Calculated properties

magnesium chromate (Cmcm) by NEVPT2 → energy of Ni²⁺'s ³T2 band 1.07 eV, energy of Ni²⁺'s ³T1(F) band 1.83 eV, energy of Ni²⁺'s ³T1(P) band 3.44 eV